Q: What does r2SCAN give for orthorhombic CaCu3InS4 (space group #40)?
A: The onset of strong absorption (10 per μm) is 2.181 eV, the reflectance at 589 nm is 28.42 %, the refractive index at 589 nm is 3.231, the extinction coefficient at 589 nm is 0.392, the refractive index at 193 nm is 2.200 and the extinction coefficient at 193 nm is 1.547.

Task: estimate the r2SCAN+rVV10 result for tetragonal GePt8 (space group #139) (remark: doubtful: it includes the strain energy of another functional's geometry).
Answer: formation energy -0.10 eV per atom

Q: What does r2SCAN give for tetragonal BaSrTe2 (space group #123)?
A: The formation energy is -2.06 eV per atom.

Task: estimate the LDA result for cubic Mn3Ga (space group Fm-3m) (at 3 GPa).
Answer: volume 10.9 Å³ per atom

Task: estimate the HSE06 result for BaPtIrSi2 (space group I-4m2) (remark: doubtful: it includes the strain energy of another functional's geometry).
Answer: formation energy -0.88 eV per atom

Q: What does PBEsol give for orthorhombic O8V2W (space group #35) (under biaxial strain of -1% in the (001) plane)?
A: The computed smallest direct gap is 1.435 eV.

Task: estimate the LDA result for rhombohedral CoLi2MgN2 (space group #160) (remark: not the ground state).
Answer: net magnetic moment 0.34 μB per atom

Task: estimate the PBEsol result for orthorhombic Cd3MnPt4 (space group #47).
Answer: density of states within about 0.2 eV of the Fermi level 0.287 states/eV per atom, spin polarisation near the Fermi level -9.02 %, shear modulus (Hill average) 60.35 GPa, Young's modulus (Hill average) 162.2 GPa, largest spin moment on one atom 3.984 μB and Poisson's ratio (Hill average) 0.344

Task: estimate the r2SCAN result for CuTiNS (space group R-3m) (on the lattice of CuHfNS).
Answer: mean distance to the nearest neighbour 2.133 Å and mean distance from the Ti site to its 4 nearest neighbours 2.072 Å

Q: What does PBEsol give for WRh3 (space group Pm-3m)?
A: The density of states within about 0.2 eV of the Fermi level is 0.723 states/eV per atom and the mean Fermi velocity is 3.959 10⁵ m/s.

Task: estimate the SCAN result for orthorhombic N2OTaY (space group #69).
Answer: hole mass (harmonic mean over directions) 0.353 m_e

Q: What does HSE06 give for La4Bi3Te (space group P2/c)?
A: The computed band gap is 0.00 eV.

Task: estimate the r2SCAN result for tetragonal Ag6AuCuSc4 (space group #107).
Answer: density of states within about 0.4 eV of the Fermi level 0.356 states/eV per atom, shear modulus (Hill average) 41.02 GPa, Young's modulus (Hill average) 108.7 GPa, elastic constant C11 200.2 GPa, elastic constant C12 27.86 GPa and elastic constant C13 74.72 GPa

Task: estimate the r2SCAN+D3(BJ) result for triclinic C4H6Cl10Ge4 (space group #2) ([010] axis strained uniaxially by -1%).
Answer: volume 19.3 Å³ per atom

Task: estimate the OFR2 result for tetragonal Au2CeGa2 (space group #139) (same cell size and shape as CeAu2Si2) (remark: doubtful).
Answer: net magnetic moment 0.17 μB per atom

Task: estimate the HSE06+D3(BJ) result for C7H5Br2NO2 (space group P-1) (+1.5% uniaxial strain along [001]) (remark: doubtful).
Answer: mean electron effective mass 5.38 electron masses

Q: What does HSE06 give for tetragonal CuN2P (space group #122) (under biaxial strain of -1.2% in the (001) plane)?
A: The computed band gap is 3.38 eV.

Q: What does mTASK give for rhombohedral I3Si (space group #148)?
A: The mean electron effective mass is 1.98 electron masses.

Q: What does MACE-MPA-0 (machine-learned potential) give for monoclinic F8NiSn2Sr (space group #10)?
A: The volume is 17.6 Å³ per atom.

Task: estimate the SCAN+rVV10 result for tetragonal N4Zr5 (space group #87).
Answer: density of states within about 0.2 eV of the Fermi level 0.457 states/eV per atom

Task: estimate the PBEsol result for FeSbO4 (space group I41md).
Answer: net magnetic moment 0.00 μB per atom

Q: What does r2SCAN give for hexagonal AlInO7Zn4 (space group #194) ([1-100] axis strained uniaxially by -2.4%)?
A: The volume is 11.5 Å³ per atom.

Q: What does PBEsol give for tetragonal Hg2Mg3Se5 (space group #119) ((001) biaxial strain, ε_∥ = +1.5%, ε_⊥ = 0)?
A: The mean electron effective mass is 0.09 electron masses.

Q: What does HISS give for tetragonal C4Cr4Mo2NbZr (space group #107)?
A: The volume is 11.2 Å³ per atom.